DFT-LDA run on orthorhombic Li2GeTe3 (Imm2) finished: ΔEf = -0.46 eV atom⁻¹
r²SCAN+rVV10 run on trigonal TiMo3Se2Te6 (P3m1) finished: mean atomic volume = 24.9 Å^3/atom